First-principles data

When CuKH2 (space group I-42d) is calculated with HSE, the elastic constant C44 is 21.88 GPa, the Poisson's ratio (Hill average) is 0.276, the longitudinal speed of sound in a polycrystal is 4.296 km/s, the transverse speed of sound in a polycrystal is 2.390 km/s and the elastic Debye temperature is 330.1 K. When MnPd6Sb (space group P4/mmm) is calculated with GGA-PBEsol, the volume is 15 Å³ per atom. We ran GGA-PBEsol on potassium tin tribromide (KSnBr3) (space group Cmcm) and found that its lattice constant a is 4.297 Å, its lattice constant b is 14.04 Å, its lattice constant c is 10.92 Å, its density is 4.010 g/cm³, its mean distance to the nearest neighbour is 3.012 Å and its shortest distance between two atoms is 2.926 Å. We ran r²SCAN on CuNiSrSi (space group P-6m2) and found that its lattice constant a is 4.060 Å and its lattice constant c is 10.58 Å. We ran HSE on a (100)-oriented surface of VNa2KO4 (space group I-42m) (11.5 Å film) and found that its electron affinity is 2.0 eV. When the Hf_Co defect in L12-ordered Pt3Co (1 in 8) is calculated with AM05 (remark: doubtful: it includes the strain energy of another functional's geometry), the substitution energy is -3.6 eV. When In6Ga2Sb5PAs2 (space group Cm) is calculated with MACE-MPA-0+D3(BJ) (machine-learned potential), the volume is 31 Å³ per atom. When a (100)-oriented surface of VCdO3 (space group Pnma) (21.4 Å film) is calculated with BEEF-vdW (remark: doubtful: the gap is so narrow that the bands may be crossed or inverted), the computed band gap is 0.1 eV.